Simulation summary

r²SCAN predicts that orthorhombic dimolybdenum carbide (+1.5% (100) biaxial strain) has a longest center-to-vertex distance in the C coordination polyhedron of 2.145 Å and an out-of-plane strain ε⊥ for the (100) orientation of -1.362 %.